First-principles data

| formula | system | theory | remark | result |
|---|---|---|---|---|
| chlorinated α-Al2O3(0001), with 5.1 terminal Cl and 5.1 bridging OH per nm² | etch step *AlCl + *O + HF(g) + H2O(g) → *AlCl-F + *O-H + H2O(g) (HF splitting its H-F bond over AlCl and O, with H2O as the proton's relay), 1.37 nm² cell | r2SCAN+rVV10 | - | Al–F distance of the newly created bond at the product geometry 1.76 Å; O–H distance of the newly created bond at the product geometry 0.97 Å |
| dissociative electron capture by SeH to give Se + H⁻ in the gas phase | - | B2GP-PLYP-D3(BJ)//ωB97X-D3(BJ) | not checked against measurements | thermochemical threshold E_th(0 K) 2.60 eV |
| amorphous oxide of In and Zn in the atomic ratio 1:3 | Zn atom (bonded to 4 O; 3.87 Å from the defect) at interstitial H (charge -1; as a hydroxyl; nearest metals Zn at 2.6 Å, In at 2.7 Å, In at 2.8 Å, Zn at 2.9 Å and Zn at 2.9 Å) | r2SCAN | such values missed their lab check; a learned potential made the glass; it may ionize in a larger cell; metals trap two of the electrons, and in HSE06 such forms are almost never as stable as charge +1 | C_Q (e²qQ/h) of ⁶⁷Zn -25.4 MHz; η (EFG) 0.54 |
| gas-phase silylation reaction RuCl2(CO)3 + Si2H6 → Ru(SiH3)Cl(CO)3 + SiH3Cl | - | ωB97M-V//ωB97X-D3(BJ) | not checked against measurements | ΔH‡(298 K) relative to separated reactants on the singlet surface -36.4 kJ mol⁻¹ |
| amorphous HfO2 surface bearing 6.7 OH groups per nm² | reaction O-H* + BCl3 → O-BCl2* + HCl, 1.19 nm² cell | HSE06-D3(BJ)//r2SCAN+rVV10 | not checked against measurements; one patch of a glass that a learned potential made | overall energy change of reaction from isolated reactants to isolated products -1.12 eV |
| the reaction Al(CH3CH(CH2)CH3)3* → Al(CH3CH(CH2)CH3)2* + CH3CH(CH2)CH3* on Al-terminated RuAl(100) | - | RPBE//rev-vdW-DF2 | this method puts whole depositions too far uphill | ΔE_rxn (species adsorbed separately) -0.33 eV |
| acid dissociation [ZrCl3(OH)(H2O)2] ⇌ [ZrCl3(OH)2(H2O)]⁻ + H⁺ in water | - | ωB97M-V/SMD//B3LYP-D4 with 12 explicit outer waters | this method missed its lab check; the method's mean absolute error on like measurements is 1.6 log units | −log K_a at 25 °C 3.5; standard reaction Gibbs energy at 25 °C 20.2 kJ mol⁻¹ |
| Mo(C6H6)2 on θ-TaN(0001), clean Ta-terminated slab | coverage 1.12 per nm², intact | rev-vdW-DF2 | the same calculation in r2SCAN+rVV10 missed its lab check; partly dissociated, with a bond stretched by over 18%; the surface is metastable, as it has a lower form | energy of adsorption, negative when adsorption is favorable -4.33 eV |